Tl3ScSi2Te6 (P-31c, no. 163), temperature: 600, bands: hse06, carriers: electrons, doping: 19 / derived from AMSET without the carriers' screening of phonons (r²SCAN's bands fitted to HSE06's, with spin-orbit coupling), and from the phonons' Boltzmann equation (r²SCAN+rVV10) / peak n-type ZT at 600 K with the lattice thermal conductivity scaled from 300 K 1.04
α-PbO / HSE06 with spin-orbit coupling where it matters, at 300 K / valence-band DOS effective mass m_d* from HSE06 3.31 m₀